Simulation summary

[DFT (PBE)] ordered Ga0.6Al0.4As0.6Sb0.4 (space group I-4m2, #119): calculated band gap = 0.18 eV
[WC] NbCoAl2 (space group P4/mmm, #123): calculated band gap = 0.00 eV
[optB86b-vdW] ScB5P6 (space group Amm2, #38), on the lattice of AlB5P6: calculated band gap = 0.00 eV
[PBE0] HfSiO4 (hafnium orthosilicate) (space group P-3m1, #164): calculated band gap = 6.00 eV [expt.: HfSiO4 (amorphous): band gap 6.0 eV]